Hf2MoIn (Fm-3m)
functional: r2SCAN
shear modulus G: 43 GPa
tensile modulus: 118 GPa